{"compound": "monoclinic HfO2", "space_group": "P21/c", "system": "Fe migration by the interstitial mechanism, path: the lowest for long-range travel, charge +3", "method": "r2SCAN", "remark": "a change of spin could lower the barrier; a rival form or path lies close; not checked against measurements", "migration volume (positive if pressure raises the barrier) [Å³]": 7.7}